At the PET-OMat-S (machine-learned potential) level, tetragonal La2Y4LiAg5 (I4/mmm, #139) shows a K0 of 51 GPa.
According to PET-OMAD-S (machine-learned potential), Na2Li2CaBi2 (R-3m) has a K0 of 24 GPa.
According to PET-OMAD-S (machine-learned potential), orthorhombic MgSiSbAs (I212121, #24) has a K0 of 51 GPa.
According to r2SCAN meta-GGA, orthorhombic Ir4Cu3Pd (C222, #21) has a K0 of 268 GPa.
According to DFT (PBEsol), tetragonal HfTi4N4 (I4/m, #87) has a K0 of 249 GPa.
According to DFT (PBEsol), rhombohedral La2GaTe (R-3m, #166) has a K0 of 55 GPa.
According to PET-OMAD-S (machine-learned potential), monoclinic In2GaSb3 (C2/m, #12) has a K0 of 43 GPa.
At the DFT (PBEsol) level, monoclinic Ti3TaNb (C2/m, #12) shows a K0 of 139 GPa.
According to DFT (PBEsol), tetragonal Ni12AgSn3 (P4/mmm, #123) has a K0 of 190 GPa.
According to EAM (force field), orthorhombic Ta6WMo5 (Immm, #71) has a K0 of 221 GPa.
At the PET-OMat-S (machine-learned potential) level, tetragonal ordered ZrTa0.5Nb0.5Ni2Ge4 (I4mm, #107) shows a K0 of 134 GPa.
At the DFT-LDA level, monoclinic InSeF (C2/m, #12) shows a K0 of 32 GPa.
According to SevenNet-l3i5 (machine-learned potential), triclinic HfZr3Nb (P-1, #2) has a K0 of 92 GPa.
According to DFT (PBEsol), wurtzite indium(III) arsenide has a K0 of 55 GPa. In the lab, InAs (zincblende, F-43m) shows a bulk modulus of 58.1 GPa.
According to DFT (PBEsol), tetragonal Pt2ZnGa2 (P4/mbm, #127) has a K0 of 161 GPa.
According to DFT (PBEsol), monoclinic CaMg3C6 (Pm, #6) has a K0 of 84 GPa.
According to SG4, tetragonal ordered Al0.5In0.5O (I4mm, #107) has a K0 of 110 GPa.
According to SevenNet-0 (machine-learned potential), orthorhombic Hf2TiIrO8 (Cmm2, #35) has a K0 of 211 GPa.
At the PET-OMat-S (machine-learned potential) level, rhombohedral Au3CuSn3 (R-3, #148) shows a K0 of 50 GPa.
According to DFT (PBEsol), CaCu2Al (R-3m) has a K0 of 61 GPa.
According to MACE-MPA-0 (machine-learned potential), orthorhombic Ba2HgAs2 (Cmc21, #36) has a K0 of 31 GPa.
At the PET-MAD-S 1.6 (machine-learned potential) level, Ag4Si2SeSTe4 (Cm) shows a K0 of 42 GPa.
According to MACE-MPA-0 (machine-learned potential), CaCu3Si3GeO12 (R-3) has a K0 of 232 GPa.
At the SevenNet-l3i5 (machine-learned potential) level, tetragonal Sr4CaCdN2Bi2 (P4/mmm, #123) shows a K0 of 45 GPa.
According to MACE-MPA-0+D3(BJ) (machine-learned potential), Sc4SbAs3O12 (R3m) has a K0 of 85 GPa.
According to MACE-MPA-0 (machine-learned potential), rhombohedral Ti3Cr3Si2 (R32, #155) has a K0 of 185 GPa.
According to PET-OMat-S (machine-learned potential), monoclinic Nb3W4Mo4 (C2/m, #12) has a K0 of 246 GPa.
At the DFT (PBEsol) level, tetragonal Fe13Co2Ir (P4/mmm, #123) shows a K0 of 212 GPa.
According to DFT (PBEsol), monoclinic In2V2O7 (C2/m, #12) has a K0 of 141 GPa.
At the MACE-MPA-0+D3(BJ) (machine-learned potential) level, monoclinic SbSeO (C2, #5) (remark: doubtful: it relaxed to a cell whose proportions differ from the given one's by over 8%) shows a K0 of 32 GPa.
According to PET-OMat-S (machine-learned potential), trigonal Cs2TaCl6 (P-3m1, #164) has a K0 of 9 GPa.
At the MACE-MPA-0 (machine-learned potential) level, monoclinic Ba3Sr2CaO6 (C2, #5) shows a K0 of 68 GPa.